First-principles data

Q: What does HSEsol give for CaKAs [P-6m2]?
A: The magnetization M is 0.00 μ_B/atom.

Q: What does r2SCAN+U give for BaFeS<sub>2</sub>O<sub>8</sub> [C2/m]?
A: The magnetization M is 0.00 μ_B/atom.

Q: What does r2SCAN+rVV10 give for Ac<sub>5</sub>SbSe<sub>4</sub> [C2/m]?
A: The magnetization M is 0.00 μ_B/atom.

Task: estimate the r2SCAN+U result for FeBaO<sub>2</sub> [Cmcm].
Answer: magnetization M 0.00 μ_B/atom